Simulation summary

Within MACE-MPA-0 (machine-learned potential), orthorhombic Ga3PSb2 (Imm2) (remark: without LO-TO splitting) is found to have a highest-frequency Γ mode without LO–TO splitting of 337 cm-1. Within DFT (PBEsol), orthorhombic SrPbZrTiO6 (Pmm2) is found to have a volume per atom of 13.3 Å3/atom. RbK5Mn2O7 (Pc) was studied in PBE+U, where its total magnetic moment per atom equals 0.40 μB per atom. Within PET-MAD-S 1.6 (machine-learned potential), orthorhombic TaNb3P4 (Pmm2) is found to have a modulus of rigidity (Hill average) of 73.34 GPa and a VRH-averaged elastic modulus E of 191.8 GPa.